DFT results

According to HISS, a (11-20)-oriented ZnReF6 surface [#148] (12.9 Å thick film) has a CBM depth below vacuum of 4.05 eV. At the hybrid DFT (HSE06) level, the (11-20) surface of Nb4AlGeC2 [P-6m2] (4.7 Å film) shows a calculated E_gap of 0.00 eV. At the hybrid DFT (HSE06) level, Zn substituting for Ge (4-fold site) in YPt2Ge2 [Cmme] (1 in 12) (remark: doubtful: it includes the strain energy of another functional's geometry) shows a substitution energy E_sub of -0.30 eV. According to DFT (LDA), substitutional Cu on the Cr site in TiCr2 [#227] (1 of 16 replaced) (remark: doubtful: it includes the strain energy of another functional's geometry) has a substitution energy E_sub of 0.98 eV. At the DFT-PBEsol level, a slab cut parallel to the (001) plane of Ag4SnSe5 (approximately 8 Å thick) shows a unit-cell parameter a of 8.697 angstrom, a mean nearest-neighbour distance of 2.650 angstrom and a thickness between the outermost atoms of 5.492 angstrom. At the hybrid DFT (HSE06) level, a slab cut parallel to the (100) plane of LaVO3 (roughly 8 Å in thickness, outermost O sites occupied by S) shows a largest atomic spin magnetic moment of 1.599 Bohr magnetons. At the DFT-PBEsol level, a neutral Ag-site vacancy in Au2Ag [#141] (calculated in a cell of 24 atoms) shows a DOS near EF (about ±0.4 eV) of 0.317 states/eV per atom. According to DFT (r2SCAN), substitutional Sc on the Ru site in layered perovskite Sr2RuO4 [#139] (1 of 5 replaced) has a unit-cell parameter a of 3.876 angstrom, a length of lattice vector c of 12.80 angstrom, an average distance from the dopant site to its 6 nearest neighbors of 2.054 angstrom and a per-atom volume change ΔV/V0 of 1.375 %. At the DFT-PBEsol level, substitutional Zn on the Pd site (site 2 of 4) in YMn2Pd9 [#123] (1 of 18 replaced) (remark: not the ground state) shows a DOS near EF (about ±0.4 eV) of 0.646 states/eV per atom, a spin polarization near the Fermi level of 10.70 %, a net magnetic moment of the simulation cell (spin only) of 16.59 Bohr magnetons and a largest atomic spin magnetic moment of 3.862 Bohr magnetons. According to hybrid DFT (HSE06), substitutional Ag on the Pd site (site 1 of 3) in Ca2Pd4ZnGe3 [#115] (1 of 16 replaced) has a DOS near EF (about ±0.4 eV) of 0.392 states/eV per atom. According to DFT-PBEsol, a neutral Pd-on-Fe antisite defect in Fe2RhPd [#123] (supercell size: 32 atoms, reference: pure elements) has a defect formation energy of 0.07 eV. According to TM, neutral C at an interstitial site in Ba3Pt7Sn2 [#12] (supercell size: 36 atoms, reference: pure elements) (remark: doubtful: it includes the strain energy of another functional's geometry) has a defect formation energy of 1.52 eV.